Simulation summary

MgPt$_3$Ga$_3$(11-20) surface [R3m] was studied in DFT (r2SCAN), where its E$_{vac}$ − E$_F$ equals 4.5 eV.

Within PBEsol, with HSE06's band energies, zincblende ZnTe (carriers: both) is found to have a best-axis electron mobility from a full-matrix-element calculation of 1200 cm²/Vs, a μ(m*$_{DOS}$/m$_0$)^(3/2) for electrons of 48 cm²/Vs, an electron momentum relaxation time of 86 fs, an absolute value of the Seebeck coefficient S at n = 10¹⁸ cm⁻³ (n-type, same model) of 200 μV K⁻¹, a share of electron resistivity from LA and TA phonon scattering (nearest 5%) of 5 % and an electron density-of-states effective mass (HSE06) of 0.11 m0.

Within DFT (r2SCAN), CdGaSbS(210) surface [Pca2$_1$] is found to have a γ$_{surf}$ of 0.4 J m-2.

Within DFT (r2SCAN), LiGd$_2$RuO$_6$ [P2$_1$/c] is found to have an absorption length at 30.4 nm (TDDFT) of 12.1 nm, an absorption length at 58.4 nm (TDDFT) of 8.0 nm, a reflectivity at 30.4 nm (TDDFT) of 2.54 % and a reflectivity at 58.4 nm (TDDFT) of 8.2 %.

Within DFT (r2SCAN), Y$_3$SiN [Cmcm] is found to have a shear modulus of 59 GPa and a Young's modulus of 147 GPa.

VFe2AlB4 [Pmmm] was studied in DFT (r2SCAN), where its width of the spectral range with hyperbolic behavior equals 0.11 eV, its chroma in the L*a*b* color space equals 7, its CIE L* equals 77, its redness (a*) equals -3, its CIELAB yellow-blue coordinate b* equals 7 and its minimum plasma energy over polarizations equals 0.90 eV.

Within DFT (r2SCAN), Mg$_2$CdZn$_2$S$_5$ [Cmc2$_1$] is found to have a volume per atom of 22 Å3/atom.

La$_3$GaO$_6$ [Cmc2$_1$] was studied in r2SCAN+rVV10, where its shear modulus equals 47 GPa and its Young's modulus equals 127 GPa.

Within r2SCANh, K2NaGaAs2 [Ibam] is found to have an ε$_{inf}$ of 6.18, a lowest zone-centre optical mode frequency of 77 cm^-1 and a top of the phonon spectrum at Γ with the LO–TO correction applied of 236 cm^-1.

Within G0W0 from r2SCAN, before the exciton, Cd2ZnS3 [Cmc21] is found to have a calculated G0W0 band gap without excitonic effects of 2.72 eV.

The (02-21) surface of Fe7Pt6 [R-3m] was studied in DFT (r2SCAN), where its γ$_{surf}$ equals 1.9 J m-2.

Within DFT (r2SCAN), the (21-30) surface of Sc6CoSb2 [P-62m] is found to have a γ$_{surf}$ of 1.1 J m-2.

Mn$_5$V$_4$O$_{12}$ [C2/c] was studied in r2SCAN+U, with HSE06's ε∞, where its top of the phonon spectrum at Γ with the LO–TO correction applied equals 723 cm^-1 and its static birefringence equals 0.841.

Within r2SCANh, Bi$_2$MgSnO$_6$ [R3] (remark: without LO-TO splitting) is found to have a top zone-centre optical mode of 675 cm^-1.

Within DFT (r2SCAN), Rb3DyV2O8 [P-3m1] (remark: 4f levels left out) is found to have a calculated band-gap energy of 3.8 eV.

Within DFT (r2SCAN), Bi2ZnO5 [Pbca] is found to have a volume per atom of 14 Å3/atom.